Calculated properties

compound	symmetry	system	theory	remark	result
AgTe$_3$	Im$\bar{3}$m	-	r²SCAN	doubtful: it includes the strain energy of another functional's geometry	formation energy -0.03 eV/atom
ordered Cd$_{0.5}$Mg$_{0.5}$S$_{0.5}$Se$_{0.5}$	Pmm2	-	PBEsol	-	formation energy -0.95 eV/atom
CrS$_2$	Fd$\bar{3}$m	AFM stacking of FM (001) layers	LDA	-	net magnetic moment 0.00 μB/atom
NaLiTa2O6	R3	-	HSE06@PBE	-	theoretical band gap 5.17 eV
Al2NP	P3m1	-1% biaxial strain in the (0001) plane	PBEsol	-	lowest optical phonon at the zone centre (negative if imaginary) 145.4 cm⁻¹
ordered Ga$_{0.5}$Al$_{0.5}$N	P3m1	ordered P3m1 structure with 12% unlike-atom pairs	HSE06@PBE	-	theoretical band gap 3.78 eV
AlNO$_4$	P3$_2$21	-	PBE	-	formation energy -0.94 eV/atom
ordered Sc$_{0.25}$Ga$_{0.25}$Al$_{0.5}$N	P$\bar{4}$2m	-	GLLB-SC	-	theoretical band gap 4.95 eV
ordered Mg$_2$Sn$_{0.5}$Si$_{0.5}$O$_4$	P2/m	at 6 gigapascals	HSE06@PBE	-	theoretical smallest direct gap 5.410 eV
rock-salt BP	-	-	PBEsol	-	density of states within about 0.2 eV of the Fermi level 0.370 states/eV per atom; mean Fermi velocity 11.14 10⁵ m/s; energy relative to the zinc blende structure 983.5 meV/atom
GaAlO$_3$	R32	-	PBEsol	-	lattice constant a 4.888 Å; lattice constant c 26.53 Å; density 5.252 g/cm³; mean distance to the nearest neighbour 1.887 Å
MnFe$_2$Ni$_5$	C222	(001) biaxial strain, ε = +3%	PBEsol	-	lattice constant a 5.070 Å; lattice constant b 7.337 Å; lattice constant c 4.868 Å; density 8.437 g/cm³; mean distance to the nearest neighbour 2.418 Å; shortest distance from Mn to its first shell of neighbours 2.434 Å